Calculations on a neutral oxygen vacancy (V_O) in BiO6Ru2 [P-31m] (27-atom supercell, elemental reference states) with SevenNet-0 (machine-learned potential) yield a formation energy of 2.08 eV.